Crystal; Space group; System; Method; Remark; Result
HP-KB3O5; C2/c; electrons; HSE06 + SOC; -; Seebeck coefficient at 600 K and a carrier concentration of 1e+21 cm⁻³ -39 μV K⁻¹
LaTiSbO6; #149; holes; HSE06 + SOC; The holes are so heavy that they may hop rather than move in bands, which the calculation assumes; "Seebeck coefficient at 600 K and a carrier concentration of 1e+18 cm⁻³ 866 μV K⁻¹; Seebeck coefficient at 600 K and a carrier concentration of 1e+19 cm⁻³ 667 μV K⁻¹; Seebeck coefficient at 600 K and a carrier concentration of 1e+20 cm⁻³ 469 μV K⁻¹; Seebeck coefficient at 600 K and a carrier concentration of 1e+21 cm⁻³ 271 μV K⁻¹"